Calculated properties

Compound	Symmetry	System	Functional	Remark	Electron effective mass [m_0]
Br4 Cl2 La1 Sc1	Pm	-	r2SCAN	-	1.99
Br2 K2 P2 Zn3	Ima2	-	RPBE	-	0.29
thorium orthogermanate	I4_1/a	biaxially strained by -0.75% in the (001) plane	r2SCAN	-	0.68
GaAlO3	Cm	+3% uniaxial strain along [001]	PBEsol	-	0.31
Hf1 O8 Ti1 Zr2	I-42m	+0.8% uniaxial deformation along [001]	r2SCAN	doubtful	3.01
B1 potassium fluoride	-	at 5 GPa	PBEsol	-	0.52
Cl2 Se3	P2_1/c	-	SCAN	-	0.90
ordered Si0.5Ge0.5	Pmm2	biaxially strained by +1.5% in the (001) plane	GFN1-xTB (tight binding)	doubtful: the gap is so narrow that the bands may be inverted	0.25